First-principles data

Within PBEsol on r²SCAN+rVV10 geometries, rutile TiO<sub>2</sub> with 2 Ti replaced by Gd and 1 oxygen vacancy in a supercell of 16 formula units (most stable configuration found, cell and ions fully relaxed, P1 symmetry, ideal rutile axes (a ≤ b)) (remark: this method missed its lab check; the rutile cell is partly reconstructed; the rutile cell can't hold a distortion that may lower it) is found to have an optical dielectric constant along the a axis of 6.26, a high-frequency dielectric constant along b of 6.17 and an optical permittivity ε<sub>∞</sub> along c of 7.07.

a (110) superlattice of rutile TiO2 and SiO2 (1 and 1 cation planes in turn, stress-free, space group Pmm2, the ideal rutile cell's axes a ≤ b) was studied in PBEsol (remark: the same calculation in PBEsol on the r2SCAN+rVV10 structure missed its lab check), where its optical dielectric constant along the a axis equals 5.36, its high-frequency dielectric constant along b equals 5.36 and its optical permittivity ε<sub>∞</sub> along c equals 6.19.

Within PBEsol, rutile-type TiO<sub>2</sub> ((001) film with in-plane lattice parameters fixed to those of SnO<sub>2</sub>, I-4 symmetry, ideal rutile axes ordered a ≤ b) (remark: the same calculation in PBEsol on the r2SCAN+rVV10 structure missed its lab check) is found to have an optical dielectric constant along the a axis of 6.22, a high-frequency dielectric constant along b of 6.22 and an optical permittivity ε<sub>∞</sub> along c of 8.21.

Within r²SCAN+rVV10, SrGeO<sub>3</sub> (perovskite) (stress-free, space group Pm-3m, pseudocubic axes a ≤ b ≤ c) (remark: not checked against measurements; its symmetry isn't settled; the gap is narrow, which makes responses unsure; from finite fields, so perhaps 2-3% low) is found to have an optical dielectric constant along the a axis of 4.19, a high-frequency dielectric constant along b of 4.19 and an optical permittivity ε<sub>∞</sub> along c of 4.20.

perovskite SrTiO3 with 4 Ba for Sr in 8 formula units (one quasi-random cell, (001) film at +3% biaxial strain, space group Ama2, pseudocubic axes a ≤ b) was studied in PBEsol on r²SCAN+rVV10 geometries (remark: this method missed its lab check; for one orientation of the dopants), where its optical dielectric constant along the a axis equals 5.40, its high-frequency dielectric constant along b equals 5.40 and its optical permittivity ε<sub>∞</sub> along c equals 6.00.

Within PBEsol, In-doped SrTiO<sub>3</sub> perovskite with 1 In on Ti sites and 1 interstitial hydrogen per 4 f.u. (stress-free P1 cell, most stable ordering found, pseudocubic frame with a ≤ b ≤ c) (remark: the same calculation in PBEsol on the r2SCAN+rVV10 structure missed its lab check) is found to have an optical dielectric constant along the a axis of 5.44, a high-frequency dielectric constant along b of 5.09 and an optical permittivity ε<sub>∞</sub> along c of 5.06.

Within PBEsol on r²SCAN+rVV10 geometries, Ba-substituted perovskite SrTiO<sub>3</sub> (4 Ba on Sr sites per 8 formula units) (one quasi-random cell, (001) film clamped to the lattice of SrVO3, space group P42mc, pseudocubic axes a ≤ b) (remark: this method missed its lab check; for one orientation of the dopants) is found to have an optical dielectric constant along the a axis of 6.03, a high-frequency dielectric constant along b of 6.03 and an optical permittivity ε<sub>∞</sub> along c of 5.09.

Within PBEsol on r²SCAN+rVV10 geometries, TiO<sub>2</sub> (rutile phase, 8-f.u. supercell, 1 Ti replaced with Zr) (P1 structure, (101) film constrained to the SnO<sub>2</sub> lattice, directions refer to the ideal rutile unit cell) (remark: this method missed its lab check; for one orientation of the dopants) is found to have an optical dielectric constant along the a axis of 6.28, a high-frequency dielectric constant along b of 6.26 and an optical permittivity ε<sub>∞</sub> along c of 7.93.

Ba-substituted perovskite SrTiO<sub>3</sub> (1 Ba on Sr sites per 4 formula units) ((001) film at -3% biaxial strain, space group Cmm2, pseudocubic axes a ≤ b) was studied in PBEsol (remark: the same calculation in PBEsol on the r2SCAN+rVV10 structure missed its lab check; for one orientation of the dopants), where its optical dielectric constant along the a axis equals 6.19, its high-frequency dielectric constant along b equals 6.12 and its optical permittivity ε<sub>∞</sub> along c equals 5.36.

rutile TiO<sub>2</sub> with 2 Ti replaced by La and 1 oxygen vacancy in a supercell of 8 formula units (lowest-energy site configuration examined, film of (001) orientation biaxially strained to +2%, P1 space group, axes as in ideal rutile with b ≥ a) was studied in PBEsol (remark: the same calculation in PBEsol on the r2SCAN+rVV10 structure missed its lab check; the rutile cell is partly reconstructed), where its optical dielectric constant along the a axis equals 4.91, its high-frequency dielectric constant along b equals 5.02 and its optical permittivity ε<sub>∞</sub> along c equals 5.49.

Ruddlesden-Popper Sr<sub>2</sub>TiO<sub>4</sub> with 1 K_Sr + 1 Ta_Ti in a supercell of 4 formula units (lowest arrangement found, stress-free, space group Pmm2, the ideal Ruddlesden-Popper cell's axes a ≤ b) was studied in PBEsol on r²SCAN+rVV10 geometries (remark: this method missed its lab check), where its optical dielectric constant along the a axis equals 4.89, its high-frequency dielectric constant along b equals 4.89 and its optical permittivity ε<sub>∞</sub> along c equals 4.61.

B1 MgO with 2 substitutional Be on the Mg sublattice per 16-formula-unit supercell ((111) layer, ε<sub>biaxial</sub> = +1%, one quasi-random configuration, SG P1, pseudocubic setting with a ≤ b ≤ c) was studied in LDA (remark: the same calculation in PBEsol on the r2SCAN+rVV10 structure missed its lab check), where its optical dielectric constant along the a axis equals 3.15, its high-frequency dielectric constant along b equals 3.15 and its optical permittivity ε<sub>∞</sub> along c equals 3.17.

Within PBEsol on r²SCAN+rVV10 geometries, rutile TiO2 ((111) film clamped to the lattice of RhO2, space group C2/m, the ideal rutile cell's axes a ≤ b) (remark: this method missed its lab check; its symmetry isn't settled) is found to have an optical dielectric constant along the a axis of 7.33, a high-frequency dielectric constant along b of 7.33 and an optical permittivity ε<sub>∞</sub> along c of 8.61.

rutile TiO2 ((101) film at -2% biaxial strain, space group P21/c, the ideal rutile cell's axes) was studied in PBEsol (remark: the same calculation in PBEsol on the r2SCAN+rVV10 structure missed its lab check), where its optical dielectric constant along the a axis equals 7.53, its high-frequency dielectric constant along b equals 7.44 and its optical permittivity ε<sub>∞</sub> along c equals 8.74.

Within PBEsol on r²SCAN+rVV10 geometries, anatase TiO<sub>2</sub>:Sn (1 Sn_Ti per 8 f.u.) ((001) film at +2% biaxial strain, space group P2, the ideal anatase cell's axes a ≤ b) (remark: this method missed its lab check) is found to have an optical dielectric constant along the a axis of 6.41, a high-frequency dielectric constant along b of 6.41 and an optical permittivity ε<sub>∞</sub> along c of 6.07.

Within LDA, an anatase TiO<sub>2</sub> supercell of 8 formula units with 2 Ti replaced by Nd and 1 O vacancy (most stable arrangement identified, P1 cell fully relaxed at 0 GPa, ideal anatase axis convention with a ≤ b) (remark: the same calculation in PBEsol on the r2SCAN+rVV10 structure missed its lab check; the anatase cell is probably only metastable; the anatase cell is partly reconstructed) is found to have an optical dielectric constant along the a axis of 5.29, a high-frequency dielectric constant along b of 5.00 and an optical permittivity ε<sub>∞</sub> along c of 5.05.

anatase TiO<sub>2</sub>:Y,F (1 Y replacing Ti, 1 F replacing O, 16-formula-unit cell) (minimum-energy configuration among those sampled, fully optimized, Pm symmetry, axes as in undistorted anatase, ordered a ≤ b) was studied in PBEsol on r²SCAN+rVV10 geometries (remark: this method missed its lab check), where its optical dielectric constant along the a axis equals 6.30, its high-frequency dielectric constant along b equals 6.49 and its optical permittivity ε<sub>∞</sub> along c equals 5.94.

Hf-substituted perovskite SrTiO<sub>3</sub> (1 Hf on Ti sites per 4 formula units) (pseudomorphic (110) layer, equibiaxial strain 0%, crystal symmetry P1, pseudocubic axis convention a ≤ b) was studied in PBEsol on r²SCAN+rVV10 geometries (remark: this method missed its lab check; for one orientation of the dopants), where its optical dielectric constant along the a axis equals 5.57, its high-frequency dielectric constant along b equals 5.57 and its optical permittivity ε<sub>∞</sub> along c equals 5.54.

LaAlO<sub>3</sub> (perovskite) ((001)-oriented film under -3% biaxial strain, space group I4/mcm, pseudocubic setting with a ≤ b) was studied in PBEsol (remark: the same calculation in PBEsol on the r2SCAN+rVV10 structure missed its lab check), where its optical dielectric constant along the a axis equals 4.70, its high-frequency dielectric constant along b equals 4.70 and its optical permittivity ε<sub>∞</sub> along c equals 4.95.

TiO<sub>2</sub> (anatase) ((001) film clamped to the lattice of CaRuO3, space group I41/amd, the ideal anatase cell's axes a ≤ b) was studied in LDA (remark: the same calculation in PBEsol on the r2SCAN+rVV10 structure missed its lab check), where its optical dielectric constant along the a axis equals 6.92, its high-frequency dielectric constant along b equals 6.92 and its optical permittivity ε<sub>∞</sub> along c equals 6.34.

Within PBEsol on r²SCAN+rVV10 geometries, RP-phase Sr<sub>2</sub>TiO<sub>4</sub> (epitaxial (001) film at +1% misfit strain, I4/mmm symmetry, axes referred to the undistorted Ruddlesden-Popper cell, a ≤ b) (remark: this method missed its lab check) is found to have an optical dielectric constant along the a axis of 5.10, a high-frequency dielectric constant along b of 5.10 and an optical permittivity ε<sub>∞</sub> along c of 4.83.

(Al, F) co-doped rutile TiO<sub>2</sub> with 1 Al replacing Ti and 1 F replacing O in 8 formula units (lowest-energy configuration found, (001) film under -2% biaxial strain, space group Cm, ideal rutile axes with a ≤ b) was studied in LDA (remark: the same calculation in PBEsol on the r2SCAN+rVV10 structure missed its lab check), where its optical dielectric constant along the a axis equals 6.55, its high-frequency dielectric constant along b equals 6.55 and its optical permittivity ε<sub>∞</sub> along c equals 7.43.

rutile TiO2 with 1 Nd for Ti and 1 Ta for Ti in 8 formula units (lowest arrangement found, stress-free, space group P1, the ideal rutile cell's axes a ≤ b) was studied in PBEsol on r²SCAN+rVV10 geometries (remark: this method missed its lab check; functionals give different forms of the rutile cell), where its optical dielectric constant along the a axis equals 6.05, its high-frequency dielectric constant along b equals 6.02 and its optical permittivity ε<sub>∞</sub> along c equals 7.05.

Within LDA, SrZrO<sub>3</sub> (perovskite) ((001)-oriented film under -2% biaxial strain, space group P21/m, pseudocubic setting with a ≤ b) (remark: the same calculation in PBEsol on the r2SCAN+rVV10 structure missed its lab check) is found to have an optical dielectric constant along the a axis of 4.67, a high-frequency dielectric constant along b of 4.64 and an optical permittivity ε<sub>∞</sub> along c of 4.70.